compound & space group & case & functional & remark & specific surface energy [J/m^2] \\
\hline
Ba$_{2}$H$_{3}$I & P$\bar{3}$m1 & (11$\bar{2}$0) surface plane, 4.4 Å thick film & LDA & doubtful: it includes the strain energy of another functional's geometry & 0.47 \\
ordered Mg$_{0.5}$Zn$_{0.5}$Se & Pna2$_{1}$ & (110) surface plane, 10.7 Å thick film & PBEsol+U & doubtful: it includes the strain energy of another functional's geometry & 0.57 \\
La8PdSn2 & C2/m & (001) surface, 19.3 Å film & AM05 & doubtful: it includes the strain energy of another functional's geometry & 1.06 \\
CdPb$_{4}$S$_{5}$ & I4/m & (100) surface plane, 9.2 Å thick film & r2SCAN & - & 0.36 \\
BaBF$_{5}$ & Pmn2$_{1}$ & (100) surface plane, 9.9 Å thick film & HSE06 & - & 0.29 \\
ZrNiSi2 & Cmcm & (001) surface, 3.8 Å film & r2SCAN & - & 1.67 \\
AuRh$_{2}$Y$_{4}$ & R$\bar{3}$m & (10$\bar{1}$1) surface plane, 8.2 Å thick film & PBEsol & - & 1.11 \\
Co$_{3}$Ta$_{2}$Si & P6$_{3}$/mmc & (10$\bar{1}$0) surface plane, 4.2 Å thick film & MACE-MPA-0 (machine-learned potential) & - & 2.85 \\
Ir$_{2}$Ti$_{2}$Y & I4/mmm & (100) surface plane, 4.2 Å thick film & PBEsol & - & 1.84 \\
BaNi3P2 & C2/m & (100) surface, 13.2 Å film & r2SCAN & - & 1.18 \\
La2PdCu & Amm2 & (010) surface, 5.9 Å film & PET-OMat-S (machine-learned potential) & - & 0.89 \\
Zn$_{3}$Rh$_{2}$IrZr$_{3}$ & P$\bar{6}$2m & (10$\bar{1}$0) surface plane, 6.3 Å thick film & HSE06 & doubtful: it includes the strain energy of another functional's geometry & 1.90 \\
GaIr$_{4}$Sc$_{5}$ & P4/mmm & (110) surface plane, 9.1 Å thick film & PET-OMAD-S (machine-learned potential) & - & 1.73 \\
VTa$_{3}$N$_{4}$ & P$\bar{6}$m2 & (11$\bar{2}$0) surface plane, 5.8 Å thick film & PBEsol & doubtful & 3.28 \\
V$_{2}$SrO$_{6}$ & C2/c & (001) surface plane, 11.2 Å thick film & r2SCAN & - & 0.45 \\
Al$_{2}$W$_{3}$Ti$_{3}$ & R32 & (10$\bar{1}$0) surface plane, 6.1 Å thick film & EAM (force field) & - & 1.51 \\
Ni3Ti-type Pt$_{3}$Zr & - & (0001) surface plane, 16.2 Å thick film & PBEsol & - & 2.13 \\
ordered Sc$_{0.5}$In$_{0.25}$Al$_{0.25}$N & P4/mmm & (110) surface plane, 8.9 Å thick film & r2SCAN & - & 1.00 \\
NiSr$_{2}$O$_{3}$Cl & P4/nmm & (100) surface plane, 7.6 Å thick film & LDA & doubtful: it includes the strain energy of another functional's geometry & 1.05 \\
CsCl2 & I4/mmm & (100) surface, 9.4 Å film & PBEsol & - & 0.22 \\
Na6AsBi & P-6m2 & (11-20) surface, 5.2 Å film & PBEsol & - & 0.30 \\
Zr$_{2}$Hf$_{3}$C$_{2}$N$_{3}$ & I4mm & (110) surface plane, 6.8 Å thick film & SevenNet-0 (machine-learned potential) & - & 1.45 \\
Cu$_{3}$Pd$_{2}$Y$_{2}$ & C2/m & (110) surface plane, 7.7 Å thick film & r2SCAN & - & 1.52 \\
ScHfCuGa & F-43m & (110) surface, 4.6 Å film & vdW-DF & doubtful: it includes the strain energy of another functional's geometry & 1.42 \\
Ti3MoSi4 & Cmc21 & (010) surface, 9.9 Å film & WC & doubtful: it includes the strain energy of another functional's geometry & 2.64 \\
YSc2Sb3 & I4/mmm & (100) surface, 8.4 Å film & r2SCAN & - & 1.05 \\
RuInO4 & P2/c & (010) surface, 11.4 Å film & optB88-vdW & not the ground state; doubtful: it includes the strain energy of another functional's geometry & 1.13 \\
TiWSi$_{2}$C$_{4}$ & P3m1 & (11$\bar{2}$0) surface plane, 4.7 Å thick film & PET-MAD-S 1.6 (machine-learned potential) & - & 2.25 \\
CuAgF$_{3}$ & Pnma & (001) surface plane, 8.3 Å thick film & SevenNet-0 (machine-learned potential) & - & 0.21 \\
Ga$_{3}$Co$_{6}$Fe & P2$_{1}$/m & (010) surface plane, 6.0 Å thick film & PBEsol & - & 2.02 \\
SnSe & I4/m & (100) surface plane, 11.4 Å thick film & PBEsol & - & 0.09 \\
Sn$_{2}$Nb & I4/mmm & (001) surface plane, 18.5 Å thick film & SOGGA & doubtful: it includes the strain energy of another functional's geometry & 1.27 \\